Simulation summary

| Formula | Symmetry | Case | Functional | Remark | Result |
|---|---|---|---|---|---|
| cubic Au | Fm$\bar{3}$m | decohesion at a (111) layer of tin atoms substituting for gold, Sn areal density 3.39 nm⁻², i.e. 1 per 4 in-plane primitive cells, uncharged cell, interlayer spacing 2.38 Å at the cut | DFT-r2SCAN | not checked against measurements | relaxed work of separation (both faces together) 1.373 J/m² |
| cubic RhAl | Pm$\bar{3}$m | mode I cleavage on (111), for a stepped cleave in a cell measuring 4.21 by 7.29 Å | r2SCAN+rVV10 on r2SCAN geometries | not checked against measurements | relaxed work of separation (both faces together, for the lowest structure found in r2SCAN) 5.40 J/m² |
| cubic Si | Fd$\bar{3}$m | mode I cleavage on (111), interlayer spacing 2.36 Å at the cleavage plane, 3.85 Å × 6.66 Å reconstruction cell | PBEsol on rescaled r2SCAN geometries | not checked against measurements | relaxed work of separation (both faces together, for the lowest structure found in r2SCAN) 2.76 J/m² |
| cubic Al | Fm$\bar{3}$m | decohesion at a (111) layer of antimony atoms substituting for aluminum, Sb areal density 3.63 nm⁻², i.e. 1 per 4 in-plane primitive cells, uncharged cell, interlayer spacing 2.30 Å at the cut | r2SCAN+rVV10 on r2SCAN geometries | not checked against measurements | relaxed work of separation (both faces together) 1.368 J/m² |
| cubic ZrC | Fm$\bar{3}$m | mode I cleavage on (110), for a stepped cleave in a cell measuring 4.71 by 6.66 Å | RPBE on rescaled r2SCAN geometries | not checked against measurements | relaxed work of separation (both faces together, for the lowest structure found in r2SCAN) 4.39 J/m² |
| cubic Ag | Fm$\bar{3}$m | mode I cleavage on (110), fracture between adjacent planes of atoms initially 1.45 Å apart | PBEsol on rescaled r2SCAN geometries | not checked against measurements | relaxed work of separation (both faces together, in the 1×1 cell) 2.38 J/m²; rigid work of separation (both faces together, unrelaxed) 2.44 J/m²; peak traction (in rigid separation, estimated at r2SCAN's peak opening) 14.4 GPa |
| cubic ZnS | F$\bar{4}$3m | mode I cleavage on (111), interlayer spacing 2.34 Å at the cut, Zn termination on one face and S on the other | r2SCAN+rVV10 on r2SCAN geometries | not checked against measurements; may be of another magnetic state; may depend on the slab's thickness | relaxed work of separation (both faces together, in the 1×1 cell) 3.43 J/m²; rigid work of separation (both faces together, unrelaxed) 3.54 J/m² |
| hexagonal Co | P6$_{3}$/mmc | decohesion at a (0001) layer of copper atoms substituting for cobalt, Cu areal density 4.78 nm⁻², i.e. 1 per 4 in-plane primitive cells, uncharged cell, interlayer spacing 1.98 Å at the cut | DFT-PBEsol | not checked against measurements | relaxed work of separation (both faces together) 4.75 J/m² |